First-principles data

Compound; System; Method; Remark; log10 D0 (cm²/s), q = +2, 100–400 °C
O-site vacancy in a low-density amorphous InGaZnO₄ model (4.75 g/cm³); independent structural model 2 with 168 atoms; DD-PBE0 + transition-state theory with r2SCAN prefactors; "a learned potential made the glass; not checked against measurements"; 0.1